Computed values

Formula & Space group & Case & Theory & Remark & Result \\
\hline
Sc$_{3}$GeSe$_{2}$ & #71 & -3% uniaxial strain along [100] & HSE12 & - & lowest optical phonon at the zone centre (negative if imaginary) 109.8 cm⁻¹ \\
InCu$_{6}$Mg & #187 & - & r2SCAN & - & formation energy -0.02 eV/atom \\
InAgPtSc & #216 & - & HSE06 & - & formation energy -0.76 eV/atom \\
ordered Sn$_{0.375}$Ge$_{0.625}$ & #160 & - & PBEsol & metallic, and in good metals electrons carry most of the heat; the lattice part leaves out scattering by electrons, so may be too high & lowest optical phonon at the zone centre (negative if imaginary) 30.68 cm⁻¹; mean lattice thermal conductivity at 300 K 5.820 W/(m K); lattice thermal conductivity across the c axis at 300 K 7.011 W/(m K); lattice thermal conductivity along the c axis at 300 K 3.437 W/(m K); mean lattice thermal conductivity at 300 K with a single isotope of each element 6.115 W/(m K) \\